Computed values

At the r2SCAN meta-GGA level, tetragonal CaMnB₄ (P4/mmm, no. 123) shows a total magnetic moment per atom of 0.00 μB/atom.
At the HSE06 hybrid DFT level, tetragonal BaMg₂WN₄ (I-42m, no. 121) shows a calculated bandgap energy of 3.45 eV.
At the r2SCAN+U level, tetragonal TiTaVO₆ (P4₂nm, no. 102) shows a highest magnetic moment on any atom of 1.52 Bohr magnetons, a spontaneous magnetization of 0.00 T and an E(lowest non-FM order) − E(FM) of -2 meV per magnetic atom.
According to DFT (PBEsol), trigonal Ni₂Be₃Si (P-3m1, no. 164) has a compression modulus of 183 GPa.
At the r2SCAN meta-GGA level, monoclinic Gd₂O₃ (C2/m, no. 12) (remark: the magnetic order is undecided) shows a highest magnetic moment on any atom of 6.85 Bohr magnetons, a spontaneous magnetization of 0.00 T and an E(lowest non-FM order) − E(FM) of -5 meV per magnetic atom.
According to r2SCAN+D4, rhombohedral Ge₂SiAs (R-3m, no. 166) has a volume of 22.5 Å³/atom.
At the r2SCAN+rVV10 level, trigonal RaCu₂SnTe₄ (P3₁21, no. 152) shows a volume of 32.6 Å³/atom.
At the phonons at Γ and the response to a field (r2SCAN) level, Y2Sc2Te3Se2S2 (P-1) (temperature: 600, bands: hse06, carriers: holes, doping: 19) shows a static relative permittivity supplied to AMSET of 32.1 and an effective PO phonon energy ħω_PO of 29 meV.
According to r2SCAN meta-GGA, Rb2TaNbO6 (R3m) has a calculated bandgap energy of 2.94 eV.
According to DFT (PBEsol), the (1 0 3) facet of tetragonal KCu₄Te₂S (P4/mmm, no. 123) has a surface energy σ of 0.20 J m⁻².
At the r2SCAN meta-GGA level, trigonal Nb₅C₄N (P3m1, no. 156) shows a volume of 11.2 Å³/atom.
According to r2SCAN meta-GGA, Cs2Rb4O (I4/mmm) has a total magnetic moment per atom of 0.00 μB/atom.
According to phonons at Γ and the response to a field (r2SCAN+rVV10), CaPo (Fm-3m) (temperature: 300, bands: hse06, carriers: electrons, doping: 19) has a static relative permittivity supplied to AMSET of 12.3 and an effective PO phonon energy ħω_PO of 25 meV.
At the Boltzmann equation in r2SCAN level, triclinic BaCaMgWN₄ (P-1, no. 2) shows an off-diagonal fraction κOD/κL at room temperature (BTE, r2SCAN) of 7.88 %, a lattice thermal conductivity anisotropy ratio κ_max/κ_min at room temperature (BTE, r2SCAN) of 1.85, a κ_lat along the lowest-conductivity axis (T = 300 K, BTE, r²SCAN) of 2.95 W m-1 K-1, a mean phonon Γ/ω (r2SCAN, 300 K) of 1.6 % and a BTE-calculated mean phonon thermal conductivity κph at room temperature using the r²SCAN functional of 4.36 W m-1 K-1.
According to Boltzmann equation in PET-MAD, on a structure that the potential relaxed and DFT didn't, orthorhombic Rb₃YBi₂ (Ibam, no. 72) (temperature: 300) has an average κL at room temperature (MLIP, BTE) of 0.58 W m-1 K-1, a MLIP-BTE lattice thermal conductivity κL in the best-conducting direction at room temperature of 0.85 W m-1 K-1, a lattice thermal conductivity along the least conductive direction at room temperature (BTE, machine-learned potential) of 0.41 W m-1 K-1, a ratio of κL along the most conductive direction to that along the least conductive at room temperature (Boltzmann transport, ML interatomic potential) of 2.10, an average isotopically pure lattice thermal conductivity at room temperature (BTE, machine-learning potential) of 0.58 W m-1 K-1 and an average fractional linewidth Γ/ω at room temperature from the phonon BTE with an ML potential of 3.01 %.
According to derived from HSE06, and from the Bethe-Salpeter equation (on r2SCAN's bands, from G0W0's gap), with any spin-orbit correction, Rb7Na3Er4(IO3)F21 (R3m) (gap: G0W0) has an excitation energy of the lowest optically active exciton, including any spin-orbit correction of 5.76 eV.
According to r2SCAN meta-GGA, YPd5Zn2 (I4/mmm) (spin-orbit: if heavy) has a 300 K resistivity of 8-nm-wide square nanowires from r2SCAN, corrected for spin-orbit interaction where applicable of 28.8 uOhm cm.
At the HSE06 hybrid DFT level, tetragonal In₂SiSe (I-42d, no. 122) shows a total magnetic moment per atom of 0.00 μB/atom.
According to DFT (PBEsol), Ti4Nb2GaAlH2 (Amm2) has a total magnetic moment per atom of 0.00 μB/atom.
At the anisotropic Eliashberg theory in r2SCAN level, hexagonal SrCa₃Al₄Si₄ (P-6m2, no. 187) shows an anisotropic Migdal–Eliashberg critical temperature Tc calculated with r²SCAN of 6.7 K.
According to r2SCANh, tetragonal Sr₅Cu₂O₈ (P4/mnc, no. 128) has a calculated smallest valence-to-conduction band separation at the same k-point of 2.56 eV, a mass density of 4.48 g cm⁻³ and an energy relative to the most stable decomposition products of 210 meV/atom.
According to r2SCAN+rVV10, orthorhombic Rb₂PtAs₂ (Cmcm, no. 63) (remark: without LO-TO splitting) has a highest Γ-point phonon frequency of 291 cm^-1.
At the r2SCAN meta-GGA level, monoclinic IrAl₄ (C2/m, no. 12) shows a vF (rms) of 6.73 10⁵ m/s, a plasma frequency along the a axis of 3.83 eV, a b-axis plasma frequency of 5.60 eV and an unscreened plasma frequency along c of 3.69 eV.
According to r2SCAN+rVV10, monoclinic Ba₂Ge₄Te₃Se₇ (Cc, no. 9) has a total magnetic moment per atom of 0.00 μB/atom.
According to HSE06 hybrid DFT, rhombohedral YInTe₂ (R-3m, no. 166) has a calculated smallest valence-to-conduction band separation at the same k-point of 1.24 eV.
According to r2SCAN meta-GGA, orthorhombic BaO₃ (Aea2, no. 41) has a calculated bandgap energy of 2.99 eV.
At the r2SCAN+rVV10, from the Fermi surface level, trigonal Tl₂SnSb₃O₁₂ (P312, no. 149) shows a ⟨ħω_p⟩ of 2.54 eV.
According to r2SCAN+U, MnGe(BO3)2 (P312) has a volume of 9.3 Å³/atom.
At the r2SCAN meta-GGA level, monoclinic Ac₄AsS₃ (C2/m, no. 12) shows a compression modulus of 73 GPa.
According to r2SCAN meta-GGA, the (131) surface of Ti2Nb3MoC6 (C2/m) has a work function of 3.73 eV.
At the r2SCAN+rVV10 level, chalcopyrite MgGeSb₂ shows a formation energy per atom of -0.11 eV atom⁻¹.
At the r2SCAN meta-GGA level, Ca2HfZrN4 (I-4m2) shows a formation energy per atom of -1.69 eV atom⁻¹.